Computed values

Task: estimate the GGA-PBEsol result for a foreign Pd atom on the (111) crystal face of Cu (Fm-3m) (unreconstructed, with the B step (close-packed, with a triangular microfacet), on the vicinal (332) surface with terraces 11.7 Å wide, one Pd per 7.6 Å of step, with Pd as an adatom on the terrace, in an hcp hollow) (remark: not checked against measurements; on a coarse k-mesh).
Answer: energy above its best site as an adatom on the terrace 0.01 eV